DFT results

| Crystal | Symmetry | Method | Remark | Alloy formation enthalpy from the Fm-3m parent compounds NbMo$_{3}$ and TaMo$_{3}$ [meV atom⁻¹] |
|---|---|---|---|---|
| orthorhombic Mo$_{9}$Nb$_{2}$Ta | Immm, no. 71 | LDA | doubtful: it includes the strain energy of another functional's geometry | -0.283 |